tetragonal MgZnTe2 (P-4m2) / r2SCAN+rVV10 / bulk modulus B0: 45 GPa
trigonal Hf3TaN2 (P-3m1) / r2SCAN / bulk modulus B0: 218 GPa
rhombohedral NaLi2NiBe2Ga4As4 (R-3m) / PBEsol / bulk modulus B0: 51 GPa
orthorhombic BaB4O7 (P2_12_12) / r2SCAN / bulk modulus B0: 165 GPa
orthorhombic AgGe2P3 (Cmc2_1) / r2SCAN / bulk modulus B0: 65 GPa
cubic TlLa6Te8 (Fm-3m) / r2SCAN+rVV10 / bulk modulus B0: 51 GPa
tetragonal TbIr4B4 (P4_2/n) / r2SCAN+rVV10 / bulk modulus B0: 257 GPa
KTlTe (Pnma) / r2SCAN+rVV10 / bulk modulus B0: 18 GPa
tetragonal HfAlAs (P4/nmm) / PBEsol / bulk modulus B0: 89 GPa
orthorhombic CoTe2 (Pnma) / r2SCAN / bulk modulus B0: 66 GPa
hexagonal Sc4AsSe3 (P6_3/mmc) / r2SCAN / bulk modulus B0: 87 GPa
orthorhombic GeS (Pnma) / r2SCAN+D4 / bulk modulus B0: 28 GPa [observed: bulk modulus 40.7 GPa (alpha-SnS type)]